Ni2SiP (Pmc21) by r²SCAN -> V/N 12.0 Å³/atom
cubic ZnPd7 (Fm-3m) by r²SCAN -> V/N 14.7 Å³/atom
orthorhombic GaRa2SbS5 (Pnma) by r2SCAN+rVV10 -> V/N 28.4 Å³/atom
monoclinic Cu2SiSe3 (Cc) by r²SCAN -> V/N 20.7 Å³/atom